{"compound": "gaseous AsH(iPr)⁺", "system": "rearranged, cation of: hydrido(isopropyl)arsenic", "method": "ωB97M-V//ωB97X-D3(BJ)", "ground-state spin multiplicity": 1}
{"compound": "gaseous FeI2(CO)3", "system": "name: tricarbonyldiiodoiron", "method": "ωB97M-V//ωB97X-D3(BJ)", "remark": "a ground state's spin is unsure", "ground-state spin multiplicity": 3}